First-principles data

According to r2SCAN+U, Li13Co6RuO20 in P1 has a calculated least direct gap of 0.52 eV.